Computed values

Si$_2$W (space group #139), V_Si–F complex by PBEsol on rescaled r2SCAN geometries (remark: not checked against measurements) -> log10 of the vacancy concentration per host atom required to trap 50% of the F at 100 °C -58.4, log10 of the vacancy concentration per host atom required to trap 50% of the F at 400 °C -32.4, log10 of the vacancy concentration per host atom required to trap 50% of the F at 800 °C -20.3
Ta2AlC (space group P63/mmc), F trapped at a vacancy of Ta by r2SCAN+rVV10 on rescaled r2SCAN geometries (remark: not checked against measurements) -> log10 of the vacancy concentration per host atom required to trap 50% of the F at 100 °C -12.4, log10 of the vacancy concentration per host atom required to trap 50% of the F at 400 °C -7.0, log10 of the vacancy concentration per host atom required to trap 50% of the F at 800 °C -4.6
RuO2 (space group P42/mnm), F trapped at a vacancy of Ru by PBEsol on rescaled r2SCAN geometries (remark: not checked against measurements; run without spin, though r2SCAN would give the crystal moments) -> log10 of the vacancy concentration per host atom required to trap 50% of the F at 100 °C -25.5, log10 of the vacancy concentration per host atom required to trap 50% of the F at 400 °C -14.1, log10 of the vacancy concentration per host atom required to trap 50% of the F at 800 °C -8.8